Simulation summary

DFT-PBEsol gives Co$_{4}$Ti$_{5}$W [P4/mmm] (at 4 GPa) a density of states N(E) averaged over approximately E$_{F}$ ± 0.2 eV of 1.023 states/eV per atom, a Hill shear modulus of 57.20 GPa, a Young's modulus (Voigt–Reuss–Hill average) of 157.4 GPa, an elastic stiffness constant C$_{11}$ of 269.8 GPa, an elastic stiffness constant C$_{12}$ of 218.4 GPa and an elastic stiffness constant C$_{13}$ of 149.1 GPa.
MS2 predicts that Hf2TaW6 [C2/m] has a density of states N(E) averaged over approximately E$_{F}$ ± 0.2 eV of 0.742 states/eV per atom.
WC gives Pd2CuSn4 [R-3m] (+2% biaxial strain in the (11-20) plane) a density of states N(E) averaged over approximately E$_{F}$ ± 0.2 eV of 0.390 states/eV per atom, an E$_{strained}$ − E$_{unstrained}$ of 5.384 meV per atom and a mean in-plane stress σ$_{∥}$ (positive = tensile) of 1.913 GPa.
rev-vdW-DF2 predicts that CoCuSn6 [R-3] has a density of states N(E) averaged over approximately E$_{F}$ ± 0.2 eV of 0.566 states/eV per atom.
SCAN predicts that AgGeZr [I4/mmm] (cell parameters taken from ZrCuGe) has a density of states N(E) averaged over approximately E$_{F}$ ± 0.2 eV of 0.244 states/eV per atom.
SOGGA predicts that YV2Al4 [I4/mmm] (on the lattice of YTi2Al4) has a density of states N(E) averaged over approximately E$_{F}$ ± 0.2 eV of 0.634 states/eV per atom.
In the lab, unstrained Co2MnSi (L21, Fm-3m) shows an ordered moment of 3.6 μB (for Mn). DFT (r2SCAN) gives L21 Co$_{2}$MnSi ((001) plane strained biaxially by -2.4%) a density of states N(E) averaged over approximately E$_{F}$ ± 0.2 eV of 0.272 states/eV per atom, an average Fermi velocity of 5.766 10⁵ m/s, a near-E$_{F}$ spin polarization of 99.50 %, a maximum local spin moment of 3.118 μ_B, an E$_{strained}$ − E$_{unstrained}$ of 14.38 meV per atom and a mean in-plane stress σ$_{∥}$ (positive = tensile) of -8.731 GPa.
hybrid DFT (HSE06) predicts that Be$_{2}$Bi$_{4}$PbSn [I$\bar{4}$] has a density of states N(E) averaged over approximately E$_{F}$ ± 0.2 eV of 0.056 states/eV per atom.